crystal; space group; system; functional; remark; result
interstitial B at the (131) twin boundary in C54 TiSi2; -; 1.37 solute atoms per nm², with a the shortest axis and c the longest; r²SCAN; not checked against measurements; most-stable-site segregation energy, bulk TiSi2 same-site reference, negative when bound -0.32 eV
low-density amorphous InGaZnO4 (5.53 g/cm³); -; "In atom (neighbours O at 2.05, 2.30, 2.33 and 2.35 Å; nearest metal In at 3.22 Å; 2.09 Å from the defect) with the most spin in its sphere at an O vacancy (charge +1; the missing O was bonded to 3 In; nearest metals In at 2.1 Å, In at 2.3 Å, In at 2.4 Å, Ga at 3.6 Å and Zn at 3.7 Å)"; LAK on r2SCAN geometries; "not checked against measurements; a learned potential made the glass; the isotropic part lacks core polarization; this form is never the stable one in HSE06"; "isotropic hyperfine parameter a for In-115 5090 MHz; ¹¹⁵In hyperfine interaction along the principal axis of weakest coupling 5023 MHz; intermediate-magnitude principal value of the ¹¹⁵In hyperfine tensor 5028 MHz; principal value of A(¹¹⁵In) with the largest magnitude 5218 MHz"
N vacancy near the Si3N4/polar-Al0.25Ga0.75N interfaces; -; 3.4 Å into the amorphous Si3N4 from interface 1, the metal face, (0001), of Al0.25Ga0.75N against Si3N4, total charge +2, reaction: H in the N vacancy → the vacancy + H on a nearby anion; HISS + transition-state theory with a kT/h prefactor; "one path at one site in one model; not checked against measurements"; "base-10 logarithm of the zero-point-corrected forward rate in s⁻¹ at 125 °C -8.5; base-10 logarithm of the zero-point-corrected forward rate in s⁻¹ at 400 °C 0.5; log10(k_rev/s⁻¹) with zero-point energy correction at 125 °C -11.2; log10(k_rev/s⁻¹) with zero-point energy correction at 400 °C -1.1"
a Si dangling bond (backed by two Si and one O) near the interface of Al2O3 on Si(001); -; 0.6 Å into the Si from interface 1, the upper (001) face of Si against Al2O3, total charge 0, reaction: Si-H + H′2 → Si-H′ + HH′; HISS + transition-state theory with a kT/h prefactor; "one path at one site in one model; the same calculation in HSE06 missed its lab check"; "base-10 logarithm of the zero-point-corrected forward rate in s⁻¹ at 125 °C -15.8; base-10 logarithm of the zero-point-corrected forward rate in s⁻¹ at 400 °C -3.8; log10(k_rev/s⁻¹) with zero-point energy correction at 125 °C -15.8; log10(k_rev/s⁻¹) with zero-point energy correction at 400 °C -3.8"
alpha-platinum(IV) iodide; -; -; optB88-vdW//rev-vdW-DF2; not checked against measurements; ΔfH at T = 298 K, harmonic, referenced to Pt(s) + I2(g) at p(I2) = 1 bar -0.488 eV atom⁻¹
Cu5K2Te5; Cmcm, #63; r²SCAN geometry, a < b < c setting; LAK + Boltzmann transport with a constant relaxation time; "the same calculation in r2SCAN missed its lab check on Hall coefficients for a constant mean free path; without dispersion, so weakly bound layers or chains may lie too far apart; a component's sign depends on the scattering that is assumed; may not be converged; so anisotropic that a polycrystal's value can lie far from the mean; numerically unsure, as it hardly conducts in one direction"; "normal Hall coefficient at 295 K (low field along a, negative for n-type conduction) -38.6 ×10⁻¹⁰ m³/C; ordinary RH at 295 K (H ∥ b, low-field limit, negative if electron-like) 20.5 ×10⁻¹⁰ m³/C; low-field ordinary Hall coefficient RH at 295 K for B ∥ c -5.37 ×10⁻¹⁰ m³/C; ordinary RH at 295 K (low-field limit, directional average, negative if electron-like) -7.82 ×10⁻¹⁰ m³/C"
a 2-atom Fe cluster on Si(111), with one H on each top Si atom; -; lowest form found, including any reaction with the surface; GGA-PBEsol; "the same calculation in r2SCAN+rVV10 missed its lab check; it reacts with the surface, and a lower structure may well be missing"; "binding energy per atom relative to isolated adatoms (positive = bound) 0.12 eV; formation energy per metal atom (reference: bulk metal) 1.81 eV; Eb = (E_slab + n E_atom − E_cluster/slab)/n 3.85 eV"
zinc blende AlN doped with Zr on 6.25% of cation sites, charge-compensated by cation vacancies on 2.08% of cation sites; -; unstressed, disorder represented by a single Al44Zr3N48 quasirandom cell; r2SCAN+rVV10; -; "mean Bader net atomic charge on aluminum 2.49 e; mean Bader net atomic charge on zirconium 2.28 e; mean Bader net atomic charge on nitrogen -2.42 e"
Al2La; Fd-3m; La vacancy; r²SCAN; this method missed its lab check on diffusion in compounds; effective E_f of the defect in stoichiometric material at 300 °C 1.37 eV
amorphous SiO2 film surface with an areal OH density of 4.1/nm²; -; "reaction [C6H4N3]* + MoCl5 → Cl* + [C6H4N3]MoCl4 at a full inhibitor layer of benzotriazole (bound by benzotriazole + OH* → C6H4N3* + H2O; 2.1 per nm²), A = 1.45 nm², P = 10 Pa"; transition-state theory on optB88-vdW//r2SCAN+rVV10; "not checked against measurements; from a constrained structure, not a true saddle; one patch of a glass that a learned potential made; the slab has a lower form; with estimated vibrations"; log10 of the rate constant from the adsorbed state in s⁻¹ at 400 °C -1.8
the gas-phase abstraction Ru(C6H6)(chd) + H → Ru(cyclo[CH2CHCHCHCHCH])(C6H6) + H2; -; chd: 1,3-cyclohexadiene; r2SCAN-D4//ωB97X-D3(BJ); the same calculation in ωB97M-V missed its lab check on activation energies; ΔH‡ (298 K, doublet path, vs. separated reactants) -16.5 kJ/mol
amorphous indium gallium zinc oxide with an atomic ratio of In:Ga:Zn = 2:1:1; -; "Zn atom (bonded to 5 O; 3.10 Å from the defect) at interstitial H (charge -1; as H on metal; nearest metals Zn at 1.7 Å, In at 1.9 Å, In at 2.6 Å, Zn at 2.7 Å and In at 3.0 Å)"; HSE06 on r2SCAN geometries; "such values missed their lab check; a learned potential made the glass; usually not the lowest form at this charge"; QCC C_Q for Zn-67 23.9 MHz
clean Si(001)-2x1; -; reaction Si2H6(g) → Si2H5* + H* (dissociative adsorption) at neighbouring atoms of two dimers in one row (bare Ge and bare Ge), surface cell area 2.36 nm²; transition-state theory on rev-vdW-DF2//r2SCAN+rVV10; "r2SCAN+rVV10 missed its lab check on barriers; a state with two lone dangling bonds may have a lower, spin-polarized form"; "log10 of the reaction rate per free site in s⁻¹ from the gas at 1 Torr and 400 °C 1.5; log10 of the reaction rate per free site in s⁻¹ from the gas at 1 Torr and 600 °C 1.5; log10 of the reaction rate per free site in s⁻¹ from the gas at 1 Torr and 800 °C 1.6; log10 of the reaction rate per free site in s⁻¹ from the gas at 1 Torr and 1000 °C 1.7; log10 of the rate coefficient in s⁻¹ for crossing the barrier out of the adsorbed state at 400 °C 8.2; log10 of the rate coefficient in s⁻¹ for crossing the barrier out of the adsorbed state at 600 °C 9.1"
Mg2Cu; Fddd; (101) top surface, current along [010], single crystal with fully diffuse surfaces, with a the shortest axis and c the longest; r2SCAN + a Boltzmann size-effect model; "not checked against measurements; its bulk resistivity comes from a calculation that missed its lab check"; "ρ_film (5 nm, 295 K) 21.8 μΩ-cm; ρ_film (10 nm, 295 K) 14.6 μΩ-cm; ρ_film (20 nm, 295 K) 10.6 μΩ-cm"
amorphous HfO2 film surface with an areal OH density of 6.7/nm²; -; "reaction O-H* + Hf(NMe2)4 → O-Hf(NMe2)3* + HNMe2 (Hf(NMe2)4 = tetrakis(dimethylamido)hafnium) at a full inhibitor layer of trimethoxy(phenyl)silane (bound by SiPh(OMe)3 + H* → SiC8H11O2* + CH4O; 2.5 per nm²), less one molecule per cell,, A = 1.19 nm², P = 10 Pa"; transition-state theory on HSE06-D3(BJ)//r2SCAN+rVV10; "not checked against measurements; a higher saddle may lie on the way; a surface atom is drawn up, over an unknown barrier; an unconfirmed saddle; one patch of a glass that a learned potential made; the reference layer relaxed to a lower form; with estimated vibrations"; "log10 of the net rate per site in s⁻¹ at 150 °C, for this reaction in the absence of competing ones -6.4; log10 of the net rate per site in s⁻¹ at 250 °C, for this reaction in the absence of competing ones -6.1; log10 of the net rate per site in s⁻¹ at 350 °C, for this reaction in the absence of competing ones -5.9"
amorphous indium gallium zinc oxide with an atomic ratio of In:Ga:Zn = 10:1:1; -; In atom (bonded to 6 O at 2.11 to 2.32 Å), undefected host, quenched structure no. 1; r2SCAN with semicore states; "such values missed their lab check, which had only other elements; a learned potential made the glass"; ¹¹⁵In C_Q 197 MHz